Calculated properties

| formula | symmetry | system | method | formation energy with Fermi level in mid gap [eV] |
|---|---|---|---|---|
| Ga3AlSb4 | P-43m | gallium on the aluminum site, in the growth that favours it most | r²SCAN+rVV10 with HSE06 band edges | -0.06 |